{"compound": "Ag2In5", "space_group": "I4/mmm", "system": "Cd at the In position (Cd_In) (site 2 of 3), 1 out of 25", "method": "HSE12", "average DOS within approximately ±0.4 eV of the Fermi level [states/eV per atom]": 0.342}
{"compound": "Ti7Ni3", "space_group": "P63mc", "method": "r²SCAN", "average DOS within approximately ±0.4 eV of the Fermi level [states/eV per atom]": 1.221}